Computed values

trigonal Ga2PN [P3m1, No. 156] was studied in r2SCAN (remark: doubtful: it includes the strain energy of another functional's geometry), where its formation energy referenced to the P63mc phases of GaN and GaP equals 292.1 meV/atom.
trigonal Ga4P3N [P3m1, No. 156] was studied in r2SCAN (remark: doubtful: it includes the strain energy of another functional's geometry), where its formation energy referenced to the P63mc phases of GaN and GaP equals 195.4 meV/atom.